Computed values

[transition-state theory on HSE06-D3(BJ)//r²SCAN+rVV10] SiO₂(0001) (α-quartz, bare, siloxane termination), reaction WF6 → WF5* + F* (dissociative adsorption), 1.44 nm² cell (remark: r2SCAN+rVV10 missed its lab check on barriers; may be largely strain): base-10 logarithm of the forward reaction rate constant (s⁻¹) from the adsorbed complex at 300 °C = -12.6, base-10 logarithm of the forward reaction rate constant (s⁻¹) from the adsorbed complex at 400 °C = -9.0